First-principles data

We ran GW (G₀W₀@LDA) on CO2 [No. 227] and found that its calculated E_g is 6.73 eV. We ran GGA-PBE on Sc2Ge2Te5 [No. 164] (remark: doubtful: it includes the strain energy of another functional's geometry) and found that its heat of formation is -0.67 eV per atom.